Computed values

Ag_Ir at the Σ3 (111)[1-10] STGB in CsCl-type IrAl, one segregated atom for every 0.62 nm² of boundary / r2SCAN (remark: not checked against measurements) / E_seg at the most stable segregation site, relative to a substitutional site in bulk IrAl (negative if bound) -0.94 eV